intermetallic AgLi8 (space group #139); DFT (r2SCAN); density of states within about 0.2 eV of the Fermi level 0.429 states/eV per atom
SbNiF6 (space group #148), at a pressure of 3 GPa; LDA (VWN); density of states within about 0.2 eV of the Fermi level 0.330 states/eV per atom; spin polarisation near the Fermi level -69.10 %; largest spin moment on one atom 1.422 μB
intermetallic NbRh2Fe (space group #123); DFT (r2SCAN); density of states within about 0.2 eV of the Fermi level 0.754 states/eV per atom; mean Fermi velocity 3.240 10⁵ m/s; spin polarisation near the Fermi level -57.66 %; largest spin moment on one atom 3.218 μB; orbital moment of the most magnetic element 0.058 μB
CeAuOS (space group #67), [010], [001] shear strain component = +1.8%; OFR2 (remark: doubtful: the run may have ended in a false, metastable or unconverged electronic or spin state); density of states within about 0.2 eV of the Fermi level 1.085 states/eV per atom; spin polarisation near the Fermi level 86.09 %; largest spin moment on one atom 0.788 μB